Simulation summary

r2SCAN+rVV10 predicts that a neutral Cd vacancy defect in MgCdZn4S6 (space group R3) (48-atom cell) has a cell spin magnetic moment of 2 μ_B and a highest spin magnetic moment among all atomic sites of 0.266 μ_B.
r2SCAN gives the (110) surface of La3AuZn2 (space group P4/mmm) (10.5 Å film) a mean distance to the closest neighbouring atom of 3.108 angstrom, a separation of the film's two opposite outermost atomic planes of 8.077 angstrom and a shortest interatomic distance d_min of 3.056 angstrom.
r2SCAN predicts that Hf at the Zr position in ZrGa2 (space group Cmmm) (8.33% Hf) has an a of 3.984 angstrom, a lattice parameter b of 12.92 angstrom, a c of 4.115 angstrom, a mean distance between the dopant and its 12 nearest neighbours of 2.935 angstrom and a volume change per atom of -0.276 %.
vdW-DF-cx gives Sr at the La position in Ca2Mg3La (space group P4/mmm) (1 in 4) a substitution energy E_sub of 0.01 eV.
B3LYP predicts that Sc2Te3 (space group P-1) has a computed largest gap near EF of 1.311 eV and a computed electronic gap between occupied and empty levels of 1.311 eV.
BEEF-vdW gives Hf2FeIr (space group Fm-3m) an electronic DOS in a window of about ±0.4 eV centered on the Fermi energy of 0.522 states/eV per atom, a spin polarization P close to the Fermi level of 44.10 % and a highest spin magnetic moment among all atomic sites of 1.361 μ_B.
r2SCAN gives neutral B in an interstitial position in Y3VPd12 (space group P4/mmm) (32-atom cell) a maximum atomic displacement in the host lattice of 0.107 angstrom.
LDA predicts that a neutral Ru vacancy defect in TiRuCoGe (space group F-43m) (32-atom cell) has an electronic DOS in a window of about ±0.4 eV centered on the Fermi energy of 0.738 states/eV per atom, a spin polarization P close to the Fermi level of 26.37 %, a cell spin magnetic moment of 5.659 μ_B and a highest spin magnetic moment among all atomic sites of 0.710 μ_B.
HSE06 gives W at the In position in wurtzite InN (space group P6_3mc) (1 in 18) a computed largest gap near EF of 0.661 eV and a computed electronic gap between occupied and empty levels of 0.000 eV. Measurements on undoped InN (wurtzite, P63mc) find a band gap of 0.7 eV (298 K, approximate).
PBEsol gives Pt3PdCoNiSi6 (space group Pm) a S-wave velocity of the polycrystalline material of 2.694 km/s and an elastic-constant Debye temperature TD of 380.5 K.
SCAN gives Hf2Zr6ON (space group Fm-3m) a volume of 18.5 Å3/atom.
AM05 gives MoPdSe4 (space group P2_1/c) (remark: doubtful: it includes the strain energy of another functional's geometry) an E_mix (ref. PdSe2 and MoSe2, both Pa-3) of -108.7 meV/atom.
MACE-MPA-0 (machine-learned potential) gives Rh4PdPt3O8 (space group R-3m) a formation energy per atom of -0.60 eV per atom.
HSE06 gives a (110) slab of RhNiAl2 (about 12 Å thick, with Ga for the outermost Al) an electronic DOS in a window of about ±0.2 eV centered on the Fermi energy of 0.370 states/eV per atom.
PBE0 predicts that S at the Br position (next to 1 Pd) in Cs2PdHgBr6 (space group I4/mmm) (1 in 24) has a computed largest gap near EF of 2.506 eV, a computed electronic gap between occupied and empty levels of 2.506 eV, a cell spin magnetic moment of 1 μ_B and a highest spin magnetic moment among all atomic sites of 0.561 μ_B.
HSE06 gives the ZrTaN3(100) surface (space group Pnma) (11.4 Å film) an E_vac − E_CBM of 4.94 eV.